According to PET-OMat-S (machine-learned potential), Hf1 Pt1 Ru1 Si2 (I-4m2, no. 119) has a shear modulus (Hill average) of 83.73 GPa, a Young's modulus (Hill average) of 220.1 GPa, an elastic constant C11 of 291.0 GPa, an elastic constant C12 of 174.6 GPa, an elastic constant C13 of 123.2 GPa and an elastic constant C33 of 352.8 GPa. At the HSE06 level, Bi<sub>Mg</sub> in orthorhombic MgSiO<sub>3</sub> perovskite (1 in 8) shows a substitution energy of 10.06 eV. Measurements on Al (fcc, Fm-3m) find a mean surface energy of 1.169 J/m² (polycrystal, ultrasonic measurement). According to PBEsol, the face-centered cubic Al (001) surface (10.0 Å film) has a surface energy of 1.10 J/m2. At the HSE06 level, Bi<sub>Y</sub> (next to 1 C, 2 P and 3 S) in C1 P3 S4 Y8 (R-3m, no. 166) (1 in 16) shows a substitution energy of 4.34 eV. At the vdW-DF3-opt2 level, Al2 Cu4 Y1 (I4/mmm, no. 139) shows a density of states within about 0.2 eV of the Fermi level of 0.383 states/eV per atom. At the r2SCAN level, C2 V3 (R-3c, no. 167) shows a formation energy of -0.61 eV/atom. According to vdW-DF-cx, neutral V<sub>In</sub> (site 5 of 7) in Al1 As7 In7 P1 (Pmm2, no. 25) (32-atom cell, from the pure elements) (remark: doubtful: it includes the strain energy of another functional's geometry) has a formation energy of 3.48 eV. At the r2SCAN+SOC level, the La5 P4 S1 (100) surface (I4/mmm, no. 139) (8.4 Å film) (remark: doubtful: it includes the strain energy of another functional's geometry) shows a surface energy of 1.25 J/m2. According to PET-OMat-S (machine-learned potential), C7 Ta4 V3 (R-3m, no. 166) has a shear modulus (Hill average) of 184.2 GPa, a Young's modulus (Hill average) of 457.2 GPa, an elastic constant C11 of 532.9 GPa, an elastic constant C12 of 173.3 GPa, an elastic constant C13 of 183.7 GPa and an elastic constant C33 of 499.7 GPa. According to r2SCAN+rVV10, As3 Mg1 P1 (Pc, no. 7) (remark: doubtful: it includes the strain energy of another functional's geometry) has a formation energy of -0.30 eV/atom. According to PBEsol, Mo1 Si2 V2 (P4/mbm, no. 127) has a volume of 13.2 Å³/atom. When undoped Ag1 Al1 S2 (chalcopyrite, I-42d) is measured, the band gap is 3.13 eV. According to MN15-L, Ca<sub>Ag</sub> in Ag1 Al1 S2 (P3m1, no. 156) (11.1% Ca) has a theoretical widest gap near the Fermi level of 2.128 eV and a theoretical gap between filled and empty levels of 0.000 eV. According to HSE06, the Al1 O3 V1 (100) surface (P2<sub>1</sub>/m, no. 11) (9.8 Å film) (remark: not the ground state) has a surface energy of 1.53 J/m2. According to r2SCAN, Hf1 Ru6 Zn1 (P-6m2, no. 187) has a volume of 14.4 Å³/atom. According to LDA, Hg<sub>In</sub> in tetragonal AgInS<sub>2</sub> (1 in 10) (remark: doubtful: it includes the strain energy of another functional's geometry) has a substitution energy of 1.64 eV. According to PET-OMat-S (machine-learned potential), Co2 Fe1 Ni1 (R3m, no. 160) has a shear modulus (Hill average) of 73.80 GPa, a Young's modulus (Hill average) of 193.6 GPa, an elastic constant C11 of 303.8 GPa, an elastic constant C12 of 127.8 GPa, an elastic constant C13 of 81.83 GPa and an elastic constant C33 of 348.9 GPa. According to PET-MAD-S 1.6 (machine-learned potential), the Co6 Ge6 Sc1 (10-11) surface (P6/mmm, no. 191) (7.5 Å film) has a surface energy of 1.73 J/m2. At the PBEsol level, Zn<sub>In</sub> in L12 Sc<sub>3</sub>In (1 in 8) shows a lattice constant a of 4.448 Å, a mean distance from the doped site to its 12 nearest neighbours of 3.097 Å and a change in volume per atom of -0.967 %. At the BEEF-vdW level, Cu2Al3 (P-3m1) shows a density of states within about 0.4 eV of the Fermi level of 0.290 states/eV per atom. At the r2SCAN+D3(BJ) level, a nanosheet of Mo1 Te4 W1 (Pmn2<sub>1</sub>, no. 31) (2 layers) shows a density of states within about 0.2 eV of the Fermi level of 0.158 states/eV per atom. According to r2SCAN, N<sub>O</sub> in Fe1 O6 Sr2 Ta1 (Fm-3m, no. 225) (1 in 24) (remark: not the ground state) has a lattice constant a of 7.942 Å, a mean distance from the doped site to its 2 nearest neighbours of 1.922 Å and a change in volume per atom of -0.452 %. At the r2SCAN level, the Co5 Nb1 (100) surface (Cmmm, no. 65) (5.3 Å film) shows a surface energy of 2.51 J/m2. According to r2SCAN, Co1 Mo1 Ti2 (P4/mmm, no. 123) has a density of states within about 0.4 eV of the Fermi level of 0.817 states/eV per atom, a spin polarisation near the Fermi level of 1.80 % and a largest spin moment on one atom of 1.046 μB. At the WC level, Ba3 Bi2 Na3 Sb1 (P-62m, no. 189) shows a hole mass (harmonic mean over directions) of 0.157 m_e.